Computed values

1. hexagonal MoP (P6̄m2, No. 187), unsupported Ø 1.66 nm nanowire with [101̄0] axial orientation, made, longitudinal transport at 300 K, one 84-atom Mo₄₂P₄₂ unit per period: RPBE on rescaled r2SCAN geometries (remark: not checked against measurements; functionals differ widely on its moments) ballistic conductance 4.91 G₀, ballistic conductance per cross-sectional area 0.174 ×10¹⁵ S/m², ratio to the bulk's ballistic conductance per area 0.291, ratio to the bulk's conductivity (at the same constant relaxation time) 0.0457, share of the ballistic conductance in the majority spin channel 51 %
2. orthorhombic RhSi (Pnma, No. 62), unsupported Ø 0.94 nm nanowire with [100] axial orientation, made, longitudinal transport at 300 K, one 28-atom Rh₁₄Si₁₄ unit per period: RPBE on rescaled r2SCAN geometries (remark: not checked against measurements; partly reconstructed from the ideal cut) ballistic conductance 2.24 G₀, ballistic conductance per cross-sectional area 0.246 ×10¹⁵ S/m², ratio to the bulk's ballistic conductance per area 2.12, ratio to the bulk's conductivity (at the same constant relaxation time) 2.61
3. tetragonal HfAl₃ (I4/mmm, No. 139), unsupported Ø 0.48 nm nanowire with [110] axial orientation, made, D0₂₂ structure, 6 atoms per repeat, Al₄Hf₂, 300 K, current along the wire axis: r2SCAN meta-GGA (remark: not checked against measurements; partly reconstructed from the ideal cut; magnetic here, unlike the bulk, perhaps spuriously; another spin state competes) ballistic conductance 1.15 G₀, ballistic conductance per cross-sectional area 0.483 ×10¹⁵ S/m², ratio to the bulk's ballistic conductance per area 1.04, ratio to the bulk's conductivity (at the same constant relaxation time) 0.592, share of the ballistic conductance in the majority spin channel 44 %
4. IrSi (Pnma), free-standing 1.33 nm diameter [010] nanowire, 32 atoms per repeat, as Ir16Si16, 300 K, current along the wire: r2SCAN meta-GGA (remark: not checked against measurements) ballistic conductance (Fermi level shifted by -0.2 eV) 11.3 G₀, ballistic conductance (Fermi level shifted by -0.1 eV) 11.4 G₀, ballistic conductance (Fermi level shifted by +0.1 eV) 12.0 G₀, ballistic conductance (Fermi level shifted by +0.2 eV) 11.2 G₀
5. cubic ZrN (Fm3̄m, No. 225), unsupported Ø 0.45 nm nanowire with [100] axial orientation, made, longitudinal transport at 300 K, one 6-atom Zr₃N₃ unit per period: r2SCAN meta-GGA (remark: not checked against measurements; magnetic here, unlike the bulk, perhaps spuriously; another spin state competes) ballistic conductance 1.46 G₀, ballistic conductance per cross-sectional area 0.717 ×10¹⁵ S/m², ratio to the bulk's ballistic conductance per area 0.683, ratio to the bulk's conductivity (at the same constant relaxation time) 0.311, share of the ballistic conductance in the majority spin channel 66 %
6. cubic TaN (Fm3̄m, No. 225), unsupported Ø 0.99 nm nanowire with [100] axial orientation, made, longitudinal transport at 300 K, one 32-atom Ta₁₆N₁₆ unit per period: PBEsol on rescaled r2SCAN geometries (remark: not checked against measurements; functionals differ widely on its moments) ballistic conductance 9.51 G₀, ballistic conductance per cross-sectional area 0.962 ×10¹⁵ S/m², ratio to the bulk's ballistic conductance per area 0.641, ratio to the bulk's conductivity (at the same constant relaxation time) 0.299
7. cubic AlSc (Pm3̄m, No. 221), unsupported Ø 1.08 nm nanowire with [100] axial orientation, made, longitudinal transport at 300 K, one 16-atom Al₈Sc₈ unit per period: r2SCAN meta-GGA (remark: not checked against measurements; magnetic here, unlike the bulk, perhaps spuriously; functionals differ widely on its moments; its moments gain little, and may vanish with more k-points) ballistic conductance (Fermi level shifted by -0.2 eV) 9.53 G₀, ballistic conductance (Fermi level shifted by -0.1 eV) 8.02 G₀, ballistic conductance (Fermi level shifted by +0.1 eV) 7.23 G₀, ballistic conductance (Fermi level shifted by +0.2 eV) 6.61 G₀
8. orthorhombic PdSi (Pnma, No. 62), unsupported Ø 0.45 nm nanowire with [100] axial orientation, made, longitudinal transport at 300 K, one 6-atom Pd₃Si₃ unit per period: PBEsol + non-self-consistent spin-orbit coupling on rescaled r2SCAN geometries (remark: not checked against measurements; partly reconstructed from the ideal cut) ballistic conductance (Fermi level shifted by -0.2 eV) 0.730 G₀, ballistic conductance (Fermi level shifted by -0.1 eV) 0.0516 G₀, ballistic conductance (Fermi level shifted by +0.1 eV) 0.145 G₀, ballistic conductance (Fermi level shifted by +0.2 eV) 1.31 G₀
9. tetragonal Al₃Os₂ (I4/mmm, No. 139), unsupported Ø 0.63 nm nanowire with [100] axial orientation, made, longitudinal transport at 300 K, one 7-atom Al₄Os₃ unit per period: PBEsol on rescaled r2SCAN geometries (remark: not checked against measurements; functionals differ widely on its moments) ballistic conductance (Fermi level shifted by -0.2 eV) 6.50 G₀, ballistic conductance (Fermi level shifted by -0.1 eV) 5.31 G₀, ballistic conductance (Fermi level shifted by +0.1 eV) 3.94 G₀, ballistic conductance (Fermi level shifted by +0.2 eV) 3.96 G₀
10. cubic ScAl₃ (Pm3̄m, No. 221), unsupported Ø 2.15 nm nanowire with [111] axial orientation, made, longitudinal transport at 300 K, one 151-atom Al₁₁₃Sc₃₈ unit per period: r2SCAN meta-GGA (remark: not checked against measurements; the k-mesh may miscount a channel) ballistic conductance 8.77 G₀, ballistic conductance per cross-sectional area 0.187 ×10¹⁵ S/m², ratio to the bulk's ballistic conductance per area 0.342, ratio to the bulk's conductivity (at the same constant relaxation time) 0.0814
11. Pd2Al3 (P-3m1), free-standing 1.2 nm diameter [2-1-10] nanowire, 30 atoms per repeat, as Al18Pd12, 300 K, current along the wire: r2SCAN meta-GGA (remark: not checked against measurements) ballistic conductance 6.34 G₀, ballistic conductance per cross-sectional area 0.434 ×10¹⁵ S/m², ratio to the bulk's ballistic conductance per area 0.807, ratio to the bulk's conductivity (at the same constant relaxation time) 0.505
12. tetragonal TiAl₃ (I4/mmm, No. 139), unsupported Ø 0.75 nm nanowire with [001] axial orientation, made, D0₂₂ structure, 24 atoms per repeat, Al₁₈Ti₆, 300 K, current along the wire axis: PBEsol on rescaled r2SCAN geometries (remark: not checked against measurements; partly reconstructed from the ideal cut) ballistic conductance (Fermi level shifted by -0.2 eV) 1.01 G₀, ballistic conductance (Fermi level shifted by -0.1 eV) 1.01 G₀, ballistic conductance (Fermi level shifted by +0.1 eV) 1.65 G₀, ballistic conductance (Fermi level shifted by +0.2 eV) 1.51 G₀
13. Re (P63/mmc), free-standing 0.56 nm diameter [10-10] nanowire, 8 atoms per repeat, 300 K, current along the wire: PBEsol + non-self-consistent spin-orbit coupling on rescaled r2SCAN geometries (remark: not checked against measurements) ballistic conductance 3.78 G₀, ballistic conductance per cross-sectional area 1.20 ×10¹⁵ S/m², ratio to the bulk's ballistic conductance per area 1.23, ratio to the bulk's conductivity (at the same constant relaxation time) 0.701
14. trigonal Al₃Ni₂ (P3̄m1, No. 164), unsupported Ø 0.66 nm nanowire with [21̄1̄0] axial orientation, made, longitudinal transport at 300 K, one 10-atom Al₆Ni₄ unit per period: PBEsol on rescaled r2SCAN geometries (remark: not checked against measurements) ballistic conductance 4.26 G₀, ballistic conductance per cross-sectional area 0.979 ×10¹⁵ S/m², ratio to the bulk's ballistic conductance per area 1.64, ratio to the bulk's conductivity (at the same constant relaxation time) 1.02
15. cubic Mo₃Si (Pm3̄n, No. 223), unsupported Ø 0.96 nm nanowire with [100] axial orientation, made, longitudinal transport at 300 K, one 24-atom Mo₁₈Si₆ unit per period: PBEsol on rescaled r2SCAN geometries (remark: not checked against measurements) ballistic conductance 7.23 G₀, ballistic conductance per cross-sectional area 0.790 ×10¹⁵ S/m², ratio to the bulk's ballistic conductance per area 0.975, ratio to the bulk's conductivity (at the same constant relaxation time) 0.513, share of the ballistic conductance in the majority spin channel 49 %
16. Cu3Al (Pmmn), free-standing 0.94 nm diameter [100] nanowire, with the a axis shorter than b, 24 atoms per repeat, as Al6Cu18, 300 K, current along the wire: r2SCAN meta-GGA (remark: not checked against measurements) ballistic conductance (Fermi level shifted by -0.2 eV) 6.88 G₀, ballistic conductance (Fermi level shifted by -0.1 eV) 8.71 G₀, ballistic conductance (Fermi level shifted by +0.1 eV) 8.04 G₀, ballistic conductance (Fermi level shifted by +0.2 eV) 7.70 G₀
17. cubic AlOs (Pm3̄m, No. 221), unsupported Ø 0.45 nm nanowire with [111] axial orientation, made, longitudinal transport at 300 K, one 6-atom Al₃Os₃ unit per period: RPBE on rescaled r2SCAN geometries (remark: not checked against measurements) ballistic conductance (Fermi level shifted by -0.2 eV) 3.98 G₀, ballistic conductance (Fermi level shifted by -0.1 eV) 4.00 G₀, ballistic conductance (Fermi level shifted by +0.1 eV) 3.99 G₀, ballistic conductance (Fermi level shifted by +0.2 eV) 3.89 G₀
18. cubic AlMo₃ (Pm3̄n, No. 223), unsupported Ø 0.64 nm nanowire with [110] axial orientation, made, longitudinal transport at 300 K, one 15-atom Al₄Mo₁₁ unit per period: r2SCAN meta-GGA (remark: not checked against measurements; another spin state competes) ballistic conductance (Fermi level shifted by -0.2 eV) 1.50 G₀, ballistic conductance (Fermi level shifted by -0.1 eV) 1.12 G₀, ballistic conductance (Fermi level shifted by +0.1 eV) 2.28 G₀, ballistic conductance (Fermi level shifted by +0.2 eV) 2.13 G₀
19. cubic AlPt (P2₁3, No. 198), unsupported Ø 2.1 nm nanowire with [100] axial orientation, made, longitudinal transport at 300 K, one 116-atom Al₅₈Pt₅₈ unit per period: r2SCAN meta-GGA (remark: not checked against measurements; the k-mesh may miscount a channel) ballistic conductance 8.38 G₀, ballistic conductance per cross-sectional area 0.188 ×10¹⁵ S/m², ratio to the bulk's ballistic conductance per area 0.931, ratio to the bulk's conductivity (at the same constant relaxation time) 0.330
20. cubic TaC (Fm3̄m, No. 225), unsupported Ø 1.01 nm nanowire with [100] axial orientation, made, longitudinal transport at 300 K, one 32-atom Ta₁₆C₁₆ unit per period: r2SCAN meta-GGA (remark: not checked against measurements) ballistic conductance 9.93 G₀, ballistic conductance per cross-sectional area 0.964 ×10¹⁵ S/m², ratio to the bulk's ballistic conductance per area 1.02, ratio to the bulk's conductivity (at the same constant relaxation time) 0.706
21. Ni (Fm-3m), free-standing 0.99 nm diameter [110] nanowire, 18 atoms per repeat, 300 K, current along the wire: r2SCAN on rescaled PBEsol geometries (remark: not checked against measurements) ballistic conductance 14.5 G₀, ballistic conductance per cross-sectional area 1.46 ×10¹⁵ S/m², ratio to the bulk's ballistic conductance per area 0.862, ratio to the bulk's conductivity (at the same constant relaxation time) 0.937, share of the ballistic conductance in the majority spin channel 41 %
22. orthorhombic TiSi₂ (Fddd, No. 70), unsupported Ø 1.28 nm nanowire with [001] axial orientation, made, a shortest and c longest, Ti₂₆Si₅₂ per period, 78 atoms in total, 300 K, current parallel to the wire: RPBE on rescaled r2SCAN geometries (remark: not checked against measurements; partly reconstructed from the ideal cut; functionals differ widely on its moments) ballistic conductance (Fermi level shifted by -0.2 eV) 2.14 G₀, ballistic conductance (Fermi level shifted by -0.1 eV) 2.07 G₀, ballistic conductance (Fermi level shifted by +0.1 eV) 1.77 G₀, ballistic conductance (Fermi level shifted by +0.2 eV) 2.27 G₀
23. cubic Al₂Pt (Fm3̄m, No. 225), unsupported Ø 0.56 nm nanowire with [110] axial orientation, made, longitudinal transport at 300 K, one 6-atom Al₄Pt₂ unit per period: r2SCAN meta-GGA (remark: not checked against measurements; partly reconstructed from the ideal cut; very sensitive to the Fermi level) ballistic conductance 3.61 G₀, ballistic conductance per cross-sectional area 1.14 ×10¹⁵ S/m², ratio to the bulk's ballistic conductance per area 1.28, ratio to the bulk's conductivity (at the same constant relaxation time) 0.838
24. cubic OsSi (Pm3̄m, No. 221), unsupported Ø 0.57 nm nanowire with [100] axial orientation, made, longitudinal transport at 300 K, one 6-atom Os₃Si₃ unit per period: PBEsol on rescaled r2SCAN geometries (remark: not checked against measurements; functionals differ widely on its moments; its moments gain little, and may vanish with more k-points; very sensitive to the Fermi level) ballistic conductance 3.24 G₀, ballistic conductance per cross-sectional area 0.970 ×10¹⁵ S/m², ratio to the bulk's ballistic conductance per area 2.18, ratio to the bulk's conductivity (at the same constant relaxation time) 0.856
25. hexagonal VSi₂ (P6₂22, No. 180), unsupported Ø 0.61 nm nanowire with [0001] axial orientation, made, longitudinal transport at 300 K, one 15-atom V₅Si₁₀ unit per period: RPBE on rescaled r2SCAN geometries (remark: not checked against measurements; partly reconstructed from the ideal cut; functionals differ widely on its moments; its moments gain little, and may vanish with more k-points) ballistic conductance (Fermi level shifted by -0.2 eV) 1.17 G₀, ballistic conductance (Fermi level shifted by -0.1 eV) 1.34 G₀, ballistic conductance (Fermi level shifted by +0.1 eV) 2.03 G₀, ballistic conductance (Fermi level shifted by +0.2 eV) 1.54 G₀
26. cubic ScAl₂ (Fd3̄m, No. 227), unsupported Ø 1.19 nm nanowire with [110] axial orientation, made, longitudinal transport at 300 K, one 33-atom Al₂₂Sc₁₁ unit per period: RPBE on rescaled r2SCAN geometries (remark: not checked against measurements) ballistic conductance 4.28 G₀, ballistic conductance per cross-sectional area 0.292 ×10¹⁵ S/m², ratio to the bulk's ballistic conductance per area 0.547, ratio to the bulk's conductivity (at the same constant relaxation time) 0.267, share of the ballistic conductance in the majority spin channel 59 %
27. hexagonal Ti (P6₃/mmc, No. 194), unsupported Ø 0.78 nm nanowire with [101̄0] axial orientation, made, longitudinal transport at 300 K, 14 atoms per period: RPBE on rescaled r2SCAN geometries (remark: not checked against measurements; partly reconstructed from the ideal cut; a lower magnetic state may have been missed; functionals differ widely on its moments) ballistic conductance (Fermi level shifted by -0.2 eV) 7.35 G₀, ballistic conductance (Fermi level shifted by -0.1 eV) 5.26 G₀, ballistic conductance (Fermi level shifted by +0.1 eV) 6.16 G₀, ballistic conductance (Fermi level shifted by +0.2 eV) 6.01 G₀
28. Ru2Al3 (I4/mmm), free-standing 0.92 nm diameter [100] nanowire, 15 atoms per repeat, as Al9Ru6, 300 K, current along the wire: RPBE on rescaled r2SCAN geometries (remark: not checked against measurements) ballistic conductance 6.28 G₀, ballistic conductance per cross-sectional area 0.720 ×10¹⁵ S/m², ratio to the bulk's ballistic conductance per area 1.51, ratio to the bulk's conductivity (at the same constant relaxation time) 1.13
29. orthorhombic PtSi (Pnma, No. 62), unsupported Ø 1.17 nm nanowire with [100] axial orientation, made, longitudinal transport at 300 K, one 40-atom Pt₂₀Si₂₀ unit per period: RPBE on rescaled r2SCAN geometries (remark: not checked against measurements; partly reconstructed from the ideal cut) ballistic conductance (Fermi level shifted by -0.2 eV) 5.01 G₀, ballistic conductance (Fermi level shifted by -0.1 eV) 4.22 G₀, ballistic conductance (Fermi level shifted by +0.1 eV) 5.19 G₀, ballistic conductance (Fermi level shifted by +0.2 eV) 4.15 G₀